r2SCAN meta-GGA run on RbDyC2O6 (space group C2/c, #15) (remark: 4f levels left out) finished: E_above_hull = 0.0 meV atom⁻¹, mass per unit volume = 4.54 g/cc